Ge/Ag(111) (single adatom) | transition-state theory on r²SCAN+rVV10 (remark: this method missed its lab check on barriers) | jump rate per path along the easiest diffusion direction at 25 °C: 9.2e+10 s⁻¹
Fe/Pt(111) (single adatom) | transition-state theory on RPBE with r²SCAN+rVV10's prefactor (remark: the same calculation in r2SCAN+rVV10 missed its lab check on barriers) | jump rate per path along the easiest diffusion direction at 25 °C: 1.2e+09 s⁻¹ | jump rate per path along the easiest diffusion direction at 100 °C: 5.9e+09 s⁻¹ | jump rate per path along the easiest diffusion direction at 250 °C: 3.7e+10 s⁻¹ | jump rate per path along the easiest diffusion direction at 400 °C: 1e+11 s⁻¹
Ni/Nb(110) (single adatom) | transition-state theory on r²SCAN+rVV10 (remark: this method missed its lab check on barriers) | jump rate per path along the easiest diffusion direction at 25 °C: 330000 s⁻¹ | jump rate per path along the easiest diffusion direction at 100 °C: 7.4e+06 s⁻¹ | jump rate per path along the easiest diffusion direction at 250 °C: 2.5e+08 s⁻¹ | jump rate per path along the easiest diffusion direction at 400 °C: 1.8e+09 s⁻¹
isolated Na atom on 2×1-reconstructed Si(100) with each dimer atom capped by one Cl | transition-state theory on rev-vdW-DF2 with r²SCAN+rVV10's prefactor (remark: the same calculation in r2SCAN+rVV10 missed its lab check on barriers) | jump rate per path along the easiest diffusion direction at 25 °C: 530 s⁻¹ | jump rate per path along the easiest diffusion direction at 100 °C: 43000 s⁻¹ | jump rate per path along the easiest diffusion direction at 250 °C: 6.5e+06 s⁻¹ | jump rate per path along the easiest diffusion direction at 400 °C: 1e+08 s⁻¹